{"formula": "monoclinic HgTeSe2", "sg": "No. 12", "xc": "HSE06", "calculated lowest direct bandgap [eV]": 1.16, "calculated energy gap including spin-orbit interaction [eV]": 0.96}